Computed values

Within PBEsol+U, a vanadium dopant on a hafnium site in a sheet of HfSTe (in-plane strain ε$_{xx}$ = ε$_{yy}$ = +2%, 25% V) (remark: doubtful: the moment doesn't fit the electron count, so bands are partly filled on this k-mesh) is found to have a total spin moment per cell of 2 μB and a maximum atom-resolved spin moment of 2.011 μB.